Simulation summary

Task: estimate the r²SCAN result for Cu at the (10-13)[1-210] symmetric tilt grain boundary in hcp Ru (one solute atom per 0.67 nm²) (remark: not checked against measurements; the host has moments that may be an artifact).
Answer: surface binding energy of the solute relative to a substitutional site in bulk Ru, negative for binding, for the site inherited from the cleaved boundary -1.18 eV